compound, space group, measured, theory, E_f [eV/atom]
quartz-type boron orthophosphate, -, -, r²SCAN, -2.45
In2Mn4HgTe4O24, P-1, -, r²SCAN+U, -1.46
MnY4S7, Cm, -, r²SCAN, -2.16
Cu3Mg2Ge, P6_3/mmc, -, r²SCAN, -0.21
Al2BeCo3, P-3m1, -, r²SCAN, -0.39
InAs3O9, P-1, -, r²SCAN, -1.37
barium pyroborate, P2_1, -, r²SCAN, -2.97
V6Sc9C14, C2/m, -, r²SCAN, -0.64
Hf6N2Po, C222_1, -, PBEsol, -0.94
NdZnPO, P4/nmm, -, r²SCAN, -2.00
Ga3Pt5, Pmmm, -, r²SCAN, -0.52
Ti3CO, C2/c, -, r²SCAN, -1.57
RhPt2Cu, Cmmm, -, r²SCAN, -0.12
Mo2W2Ta, I4/mmm, -, r²SCAN, -0.12
Sr3BSbN2, Pm-3m, -, r²SCAN+rVV10, -1.32
Mo12In3RbSe5S7, Pm, -, r²SCAN+rVV10, -0.64
Sn7Te8, P4/mmm, -, r²SCAN+rVV10, -0.22
TaGa3, I4/mmm, -, r²SCAN, -0.20
Ti2Si2O7, C2/m, -, r²SCAN+U, -3.15
Sn2ThO6, C2/m, -, r²SCAN, -2.56
Ba3Ti3O6(BO3)2, P31m, -, r²SCAN, -3.22
Al2Sc, P6/mmm, Al2Sc (Fd-3m): formation enthalpy -141.6 kJ/mol (reaction calorimetry), r²SCAN, -0.50
Nd2Te5, Cmcm, -, r²SCAN+rVV10, -1.31
Ba4Mn3CrS8O32, C2, -, r²SCAN+U, -2.16
WCs6O4TeF2, F-43m, -, r²SCAN+rVV10, -2.29
Be2Y2CaP4ON10, Cmm2, -, r²SCAN, -1.42
Ti2Ag3LiO6, C2/m, -, vdW-DF-cx, -1.95
Co8CuLi7C32O32, P-43m, -, r²SCAN, -0.80
anatase titanium(IV) oxide, -, "formation enthalpy -224.6 kcal/mol (anatase, 298 K)", r²SCAN, -3.33
Al4PS2Br5, Cmc2_1, -, r²SCAN+rVV10, -1.15
FeMnO2, C2/m, -, r²SCAN+U, -1.69
Sn3Na4GeP4, R3m, -, r²SCAN+rVV10, -0.35